Calculated properties

[optB86b-vdW on r²SCAN geometries] Al3Nb [I4/mmm, No. 139], Ag solute, chemical-potential range limited by precipitation of the pure elements or by vacancies forming spontaneously, without other compounds as competing phases (remark: the same calculation in r2SCAN missed its lab check): equilibrium activation energy for diffusion by the Al vacancy mechanism, relative to its most stable site (Nb-rich limit) = 3.17 eV, Al-rich equilibrium activation enthalpy of diffusion via V_Al, with its most stable site as the zero of energy = 3.97 eV
[PBEsol on r²SCAN geometries] Al2Pt [Fm-3m, No. 225], Au solute, chemical-potential range limited by precipitation of the pure elements or by vacancies forming spontaneously, without other compounds as competing phases (remark: the same calculation in r2SCAN missed its lab check; this route is in doubt): equilibrium activation energy for diffusion by the Al vacancy mechanism, relative to its most stable site (Pt-rich limit) = 2.02 eV, Al-rich equilibrium activation enthalpy of diffusion via V_Al, with its most stable site as the zero of energy = 6.05 eV